Simulation summary

- Ag4ZrMg3 (P4/mmm): r²SCAN Vzz at the Zr nucleus 2.21 ×10²¹ V/m², asymmetry parameter of the electric field gradient at Zr 0.00, size of the Zr NMR quadrupolar coupling CQ 9.40 MHz, highest-frequency Zr NQR line 2.82 MHz
- rubidium hexachloroplumbate (Fm-3m): r2SCAN+rVV10 Vzz at the Rb nucleus 0.00 ×10²¹ V/m², Vzz at the Pb nucleus 0.00 ×10²¹ V/m², Vzz at the Cl nucleus 17.2 ×10²¹ V/m², asymmetry parameter of the electric field gradient at Cl 0.00, size of the Cl NMR quadrupolar coupling CQ 34.0 MHz, highest-frequency Cl NQR line 17.0 MHz
- PtAgAuZn (P4mm): r²SCAN Vzz at the Ag nucleus -2.19 ×10²¹ V/m², asymmetry parameter of the electric field gradient at Ag 0.00, Vzz at the Zn nucleus -1.18 ×10²¹ V/m², asymmetry parameter of the electric field gradient at Zn 0.00, size of the Zn NMR quadrupolar coupling CQ 3.49 MHz, highest-frequency Zn NQR line 1.05 MHz
- C17H13FN2OS (P-1): r2SCAN+rVV10 Vzz at the O nucleus -14.6 ×10²¹ V/m², asymmetry parameter of the electric field gradient at O 0.13, size of the O NMR quadrupolar coupling CQ 9.02 MHz, highest-frequency O NQR line 2.70 MHz, Vzz at the S nucleus 19.8 ×10²¹ V/m², asymmetry parameter of the electric field gradient at S 0.78
- Zn2RhTi3 (P4mm): r²SCAN Vzz at the Rh nucleus -9.36 ×10²¹ V/m², asymmetry parameter of the electric field gradient at Rh 0.00
- GeNbP3O12 (R3c): r²SCAN Vzz at the Ge nucleus -0.147 ×10²¹ V/m², asymmetry parameter of the electric field gradient at Ge 0.00, size of the Ge NMR quadrupolar coupling CQ 0.697 MHz, highest-frequency Ge NQR line 0.116 MHz, Vzz at the Nb nucleus 4.62 ×10²¹ V/m², asymmetry parameter of the electric field gradient at Nb 0.00
- Nb2Ti3 (I4/mmm): r²SCAN Vzz at the Nb nucleus 2.78 ×10²¹ V/m², asymmetry parameter of the electric field gradient at Nb 0.56, size of the Nb NMR quadrupolar coupling CQ 21.5 MHz, highest-frequency Nb NQR line 3.49 MHz
- VRhPdS4 (Imma): r²SCAN Vzz at the Rh nucleus -2.49 ×10²¹ V/m², asymmetry parameter of the electric field gradient at Rh 0.59, Vzz at the V nucleus -2.94 ×10²¹ V/m², asymmetry parameter of the electric field gradient at V 0.94, size of the V NMR quadrupolar coupling CQ 3.69 MHz, highest-frequency V NQR line 0.716 MHz